| compound | symmetry | theory | calculated bandgap energy [eV] | expt. |
|---|---|---|---|---|
| K2Na2P2S6 | #12 | DFT-HSE06 | 4.11 | - |
| AlV3 | #123 | DFT-HSE06 | 0.00 | AlV3 (A15, Pm-3n): band gap = 0 eV (a metal, no gap) |